monoclinic TaVN2 (tantalum vanadium nitride) (Cm, #8)
functional: r2SCAN meta-GGA
lattice parameter along the a axis: 10.13 Å
lattice parameter b: 5.619 Å
length of lattice vector c: 5.065 Å
interaxial angle β in the conventional cell: 120.0 deg